Computed values

crystal, symmetry, case, functional, remark, result
IrSn₂ contact to AlGaN₂(101̄0), -, -, r2SCAN with HSE06 band edges, this method failed its lab check, n-type Schottky barrier height 1.86 eV; p-type Schottky barrier height 2.32 eV
BaPdAs₂ (barium palladium arsenide), "Cmcm, no. 63", holes in the valence band, r2SCAN with spin–orbit coupling, "The undoped crystal's own electrons and holes change the coefficient by 10 μV/K or more up to 10²¹ per cm³ at 300 K, up to 10²¹ at 600 K and up to 10²¹ at 900 K, and the second set's often at heavier doping and lower temperature too. Those values, of which some even have their sign reversed, hang on the overlap, and on giving electrons and holes the same relaxation time. r2SCAN can close a real gap", maximum S²σ/τ at 600 K 0.058 ×10¹⁰ W/(m K² s)
SrMnO₃(100) with a Cd₂GeAs₄(001) overlayer, -, -, r2SCAN+rVV10 with HSE06 band edges, -, valence band lineup (Cd₂GeAs₄ measured from SrMnO₃) 1.47 eV; conduction band lineup (Cd₂GeAs₄ measured from SrMnO₃) 0.25 eV
amorphous HfSiO (atomic ratio Hf:Si:O = 16.7:16.7:66.7), -, "Cr substitutional on Hf, ⟨…⟩ over sites", HSE06 hybrid DFT, this method missed its lab check; a learned potential made the glass, "unrelaxed charge transition level from E_VBM, +2 → +1 in the +2 geometry 2.01 eV; vertical transition level (+2 → +1), depth below the conduction band minimum 3.95 eV; unrelaxed charge transition level from E_VBM, +1 → 0 in the +1 geometry 2.63 eV; vertical transition level (+1 → 0), depth below the conduction band minimum 3.30 eV; unrelaxed charge transition level from E_VBM, 0 → +1 in the 0 geometry -0.03 eV; vertical transition level (0 → +1), depth below the conduction band minimum 5.98 eV"
Ga3AsSe3, Cm, -, r2SCAN+rVV10, -, rms atomic displacement of gallium per Cartesian direction at 298 K 0.103 angstrom; rms atomic displacement of arsenic per Cartesian direction at 298 K 0.093 angstrom; rms atomic displacement of selenium per Cartesian direction at 298 K 0.107 angstrom
PtTeS/MoS₂ heterobilayer, -, -, r2SCAN+rVV10, -, potential step due to the interface dipole 0.11 eV
VRh on InGaP2(001), -, -, r2SCAN meta-GGA, -, interfacial energy σ 0.20 J/m²
Y4Mg3Ir2, P2/m, 193Ir Mössbauer spectrum, r2SCAN meta-GGA, -, nuclear quadrupole splitting of Ir 3.85 mm/s; main component V_zz of the EFG tensor at Ir 23.6 ×10²¹ V/m²; iridium electric field gradient (EFG) asymmetry parameter 0.59
PuSnBr5, P-1, -, r2SCAN+rVV10, -, local magnetic moment on Pu 4.80 μ_B
zircon-type lutetium orthovanadate, -, "Si substitutional on vanadium, defect formation energy minimized over growth conditions", r2SCAN with HSE06 band edges, further charges may be stable, ΔE_f(q = 0) with the Fermi energy at the VBM 1.55 eV; ΔE_f(q = -1) with the Fermi energy at the VBM 2.98 eV
CuInW2O8, C2/c, "Nb on W's site, in the growth that favours it most", r2SCAN with HSE06 band edges, -, formation energy with the Fermi level at midgap -0.04 eV
BaLaMnSe3, Cmcm, -, r2SCAN with spin–orbit coupling, -, MAE density 0.023 MJ/m³; E_MCA 0.024 meV per magnetic atom; μ₀H_a 0.21 T; magnetic hardness parameter 0.61; theoretical limit of the magnetic energy product (BH)_max 15 kJ/m³
3R-molybdenum disulphide, "R3m, no. 160", "S-site vacancy, site at 0 0 0.42, multiplicity 3, Wyckoff letter a", HSE06 hybrid DFT, -, (−1/0) CTL above the VBM 0.75 eV; (−1/0) CTL below the CBM 0.54 eV
P4/nmm BiOI(001) on I41/amd HfSiO4(110), -, -, r2SCAN+rVV10 with HSE06 band edges, this method missed its lab check, conduction band lineup (BiOI measured from HfSiO₄) -2.76 eV
AuSbTeO6, P-31c, -, r2SCAN meta-GGA, -, main component V_zz of the EFG tensor at Au -4.94 ×10²¹ V/m²; gold electric field gradient (EFG) asymmetry parameter 0.00; Au quadrupolar coupling magnitude 65.3 MHz; highest-frequency Au NQR line 32.6 MHz
cation-ordered wurtzite Zn₃WN₄, -, "Mn substitutional on Zn, 4b (0.25, 0.33, 0.5), μ_i set by the competing phases the host would decompose into", r2SCAN with HSE06 band edges, -, formation energy with the Fermi level at midgap 0.34 eV
NbO₂I, "Pnma, no. 62", electrons as charge carriers, HSE06 with spin–orbit coupling, -, maximum S²σ/τ at room temperature 14 ×10¹⁰ W/(m K² s); maximum S²σ/τ at 600 K 35 ×10¹⁰ W/(m K² s); maximum S²σ/τ at 900 K 56 ×10¹⁰ W/(m K² s)
beta-cadmium diphosphide, -, electrons as charge carriers, HSE06 with spin–orbit coupling, -, thermopower at room temperature for a doping level of 1e+18 cm⁻³ -520 μV/K; thermopower at room temperature for a doping level of 1e+19 cm⁻³ -323 μV/K; thermopower at room temperature for a doping level of 1e+20 cm⁻³ -141 μV/K; thermopower at room temperature for a doping level of 1e+21 cm⁻³ -36 μV/K
CsCaP₃O₉, "Pnma, no. 62", T = 300 K, r2SCAN meta-GGA, -, b-axis lattice thermal conductivity of a single 100 nm grain 0.87 W/(m·K); c-axis lattice thermal conductivity of a single 100 nm grain 0.77 W/(m·K)
CsLaHgCl6, P-31c, -, r2SCAN+rVV10, -, La quadrupolar coupling magnitude 0.776 MHz; highest-frequency La NQR line 0.166 MHz; main component V_zz of the EFG tensor at Hg -2.46 ×10²¹ V/m²; mercury electric field gradient (EFG) asymmetry parameter 0.00; Hg quadrupolar coupling magnitude 23.1 MHz; highest-frequency Hg NQR line 11.5 MHz
Bi₂Te₂Se/GaTe heterobilayer, -, -, HSE06 with a spin-orbit shift, -, theoretical band gap of GaTe 2.105 eV; theoretical band gap of Bi₂Te₂Se 0.506 eV
Cs-Rb-Au-Hg compound CsRbAu₂Hg₂, "P3̄m1, no. 164", -, r2SCAN meta-GGA, -, main component V_zz of the EFG tensor at Au 17.6 ×10²¹ V/m²; gold electric field gradient (EFG) asymmetry parameter 0.00; Au quadrupolar coupling magnitude 233 MHz; highest-frequency Au NQR line 116 MHz; main component V_zz of the EFG tensor at Hg 32.9 ×10²¹ V/m²; mercury electric field gradient (EFG) asymmetry parameter 0.00
Y-Hf-Co compound Y₃HfCo₈, "R3m, no. 160", -, r2SCAN with spin–orbit coupling, -, orbital moment μ_L of Hf for spins parallel to the c axis -0.035 μ_B; Hf orbital moment for magnetization along the a axis -0.037 μ_B
Y-Sc-Ir compound YScIr₂, "P4/mmm, no. 123", -, r2SCAN meta-GGA, -, main component V_zz of the EFG tensor at Ir 7.38 ×10²¹ V/m²; iridium electric field gradient (EFG) asymmetry parameter 0.00; Ir quadrupolar coupling magnitude 146 MHz; highest-frequency Ir NQR line 72.8 MHz